Simulation summary

| Crystal | Space group | System | Functional | Remark | Result |
|---|---|---|---|---|---|
| B2 MnRh(110) slab | - | 12.5 Å film | DFT (LDA) | - | mean distance to the nearest neighbour 2.516 Å; distance between the film's outermost nuclei 10.57 Å; shortest distance between two atoms 2.447 Å |
| delta-hafnium(III) nitride(001) slab | - | 4.5 Å film | DFT-PBE | - | surface energy 1.50 J/m² |
| BST 50/50 (BaSrTi2O6) | R3m | V_{Ti}⁰ (site 1 of 2), 30-atom cell, from the pure elements | optB88-vdW | doubtful: it includes the strain energy of another functional's geometry | defect formation energy 14.85 eV |
| HfPtS2Te2 | Pm | sheet, 1 layer | rev-vdW-DF2 | - | theoretical band gap 0.00 eV |